DD-RSH-CAM gives Co on Zr's site in HfZrO4 (P-1) (an ordered alloy) a nearest-neighbour Co–O distance, charge state +1 of 1.87 Å, a Co displacement from the ideal lattice site, charge state +1 of 0.36 Å, a nearest-neighbour Co–O distance, charge state 0 of 1.93 Å, a Co displacement from the ideal lattice site, charge state 0 of 0.12 Å, a nearest-neighbour Co–O distance, charge state -1 of 1.87 Å and a Co displacement from the ideal lattice site, charge state -1 of 0.22 Å.
DFT (r2SCAN) predicts that a cobalt atom occupying a tantalum lattice site (CoTa) in ferroelectric lithium metatantalate has a nearest-neighbour Co–O distance, charge state -1 of 1.85 Å, a Co displacement from the ideal lattice site, charge state -1 of 0.03 Å, a nearest-neighbour Co–O distance, charge state -3 of 2.00 Å and a Co displacement from the ideal lattice site, charge state -3 of 0.01 Å.
DD-RSH-CAM predicts that a cobalt interstitial defect (Co_i) in bixbyite dysprosium sesquioxide has a nearest-neighbour Co–O distance, charge state +5 of 1.83 Å, a nearest-neighbour Co–O distance, charge state +3 of 1.90 Å, a nearest-neighbour Co–O distance, charge state +2 of 1.93 Å, a nearest-neighbour Co–O distance, charge state +1 of 2.25 Å, a nearest-neighbour Co–O distance, charge state 0 of 1.96 Å and a nearest-neighbour Co–O distance, charge state -1 of 1.84 Å.
hybrid DFT (HSE06) gives a cobalt interstitial defect (Co_i) in MgZnO2 (Pmc21) (ordered phase of the alloy) a nearest-neighbour Co–O distance, charge state +2 of 2.05 Å and a nearest-neighbour Co–O distance, charge state +1 of 1.87 Å.
hybrid DFT (HSE06) predicts that a cobalt interstitial defect (Co_i) in ferroelectric strontium bismuth tantalum oxide has a nearest-neighbour Co–O distance, charge state +5 of 1.78 Å, a nearest-neighbour Co–O distance, charge state +4 of 1.78 Å, a nearest-neighbour Co–O distance, charge state +3 of 1.83 Å, a nearest-neighbour Co–O distance, charge state +2 of 1.95 Å and a nearest-neighbour Co–O distance, charge state +1 of 1.94 Å.